Computed values

α-cristobalite SiO2(101) with 4.9 single silanols per nm², C atom (in C3H9NSi; bonded to 3 H and Si) of the adsorbed product of the step O-SiMe2(NMe2)* + H → O-SiMe(NMe2)* + CH4 (earlier: SiMe2(NMe2)2 binds at O-H and loses NMe2 as HNMe2), coverage 0.61 per nm² by PBEsol ΔSCF on r2SCAN+rVV10 geometries (remark: not checked against measurements; the product may have lower forms) → C 1s binding energy shift relative to C bonded to 3 H and one Si in gas-phase SiMe2(NMe2)2 0.30 eV